DFT results

r²SCAN+rVV10 predicts that the ligand transfer Cl* + H(Me2amd) → Me2amd* + HCl (Me2amd = N,N'-dimethylacetamidinate), which hands Me2amd to a top Ga atom (originally bonded to 3 N and 2 Cl) on GaN(0001) at θ(Cl) = 0.75 ML with respect to top-layer Ga (surface unit cell of 1.05 nm²) (remark: the polar slab has an unscreened field) has a product-state length of the new N-Ga bond of 1.92 Å.